Computed values

* T-phase (P42/nmc) Hf0.5Zr0.5O2 (001) film with 6 layers of metal ions and vacuum on both sides, Miller indices referred to a 3.6 × 3.6 × 5.2 Å cell, alternating Hf and Zr planes, 2 O each replaced by 2 F per surface per 26 Å² cell: HSE06 on r²SCAN+rVV10 geometries (remark: not checked against measurements; the film left that phase as it relaxed, and what it became depends on the search) excess energy normalised to surface area, averaged over both sides, taking the crystal and free HF and H2O at 0 K as zero -1.231 J m-2, energy measured from bulk monoclinic (P21/c) and reservoirs of free HF and H2O at 0 K -203.9 meV per cation, reaction energy ΔEr of the pristine film with HF, releasing H2O, per O replaced by 2 F (negative if favourable) -2.023 eV, size of the vacuum-level shift from one face to the other 0.01 eV
* gaseous CrBr4: ωB97M-V//PBE0-D3(BJ) energy of the broken-symmetry singlet relative to the triplet 60.5 kJ/mol
* hydroxylated hexagonal La2O3(0001), with 10.0 OH per nm², N atom (in C6H18HfN3; bonded to 2 C and Hf; accepting an H bond from O; one of 3 alike) of the adsorbed product of the step O-H* + Hf(NMe2)4 → O-Hf(NMe2)3* + HNMe2, coverage 0.83 per nm²: r²SCAN ΔSCF on r²SCAN+rVV10 geometries (remark: its lab check passed, but had no case like this; one of several forms of this termination; the surface is metastable, as it has a lower form; the product may have lower forms; a little less sure, as it converged slowly) N 1s core ionization energy (relative to the vacuum level of the surface with no adsorbate, calibrated using one experimental peak) 400.97 eV
* amorphous ternary oxide containing indium and zinc in a mole ratio of 1 to 3, Zn atom (bonded to 4 O at 1.96 to 2.10 Å) (the higher in coupling of 2 such), sample 4, generated by quenching, no defect introduced: HSE06 on r²SCAN geometries (remark: such values missed their lab check; a learned potential made the glass; the sign means little, as η is near 1) QCC C_Q for Zn-67 18.3 MHz
* a single Mo adatom on Mo(110) with In in a quarter of its top layer: r²SCAN+rVV10 (remark: this method missed its lab check on metal adatoms; the added element's arrangement is assumed) E_ads (vs. isolated atom, negative = bound) -4.554 eV
* the aqueous cleavage of the Si-Si bond of Si(SiH3)2(OH)-SiH3 (a cluster model of silicon) by two HF, 3 further explicit waters, etchant at 1 mol/L, its parts already together, associative path: PBE0-D3(BJ)/SMD//B3LYP-D4 (remark: this method missed its lab check) Gibbs free energy of activation ΔG‡ at 25 °C for the greatest climb from the reactants or any previously reached minimum 109.0 kJ/mol, log10 of the Eyring rate constant per bond (s⁻¹) at 25 °C and 1 M preassociated etchant -6.3
* amorphous SiO2 with one OH group to six Si (modelled as Si36O75H6), reaction Si-OH + HF → Si-F + H2O of one molecule with one Si-OH bond, at one 1.62 Å bond picked for a low transition state, with the attacked Si bonded to 4 O, and the leaving O to 1 H and 1 Si at an angle of 118° to the bond: r²SCAN+rVV10 (remark: not checked against measurements; the glass is a bond-switching model) reactant complex energy with respect to the isolated molecule and the empty glass -0.62 eV
* β-N4Si3, point defect C_Si, charge 0, Cs symmetry, local vibrational mode: the 3rd highest of 3, in a phonon gap: DFT-r2SCAN (remark: its lab check passed, but had no case like this; may lie within the host's longitudinal optical band) ω_harm 756 cm^-1
* monoclinic HfO2 (P21/c), S on O's site, on the O site with 3 Hf neighbours at a mean 2.08 Å, net spin 1 μB at charge +3 and 0 μB at charge +2: DFT-r2SCAN (remark: it has rearranged away from the named sites; one charge is never the lowest (negative U); this method missed its lab check) (3+/2+) CTL above the VBM 0.25 eV, (3+/2+) CTL below the CBM 4.34 eV
* the reactant complex of the gas-phase abstraction MoH2Cp2 + O → MoHCp2 + OH, triplet: ωB97X-D3(BJ) S − S(separated reactants) at 298 K and 1 bar -100.6 J/(mol K), molybdenum–oxygen interatomic distance for the additional bond joining the reactants 1.91 Å, Mayer bond order for the additional inter-reactant Mo-O bond 1.17, net Hirshfeld charge on the first reactant moiety 0.34 e, total spin population on the atoms of the first reactant 1.07
* monoclinic ZrO2 (P21/c), Rh on Zr's site, net spin 1 μB at charge -4 and 0 μB at charge -5, in a metastable form at charge -5: DFT-r2SCAN (remark: one charge is never the lowest (negative U); it has rearranged away from the named sites; one vibration describes it poorly; one charge would lose its carrier to a band; other motions may carry the capture; the host also self-traps holes; from an extrapolated curve; such barriers missed their lab check, and real ones can be far lower) Marcus activation energy for hole capture by the defect in charge state -5 1.32 eV
* aqueous [Ti(C3H4O3)(OH)2(H2O)2], distorted octahedral, singlet, ligand bound by 1 alcohol O and 1 carboxyl O; ligand, in any protonation state: L-lactate: B3LYP-D4/C-PCM with no outer waters O–H bond length for the most positively charged H 0.972 Å, vibrational zero-point energy 387.9 kJ/mol, coordination number of Ti 6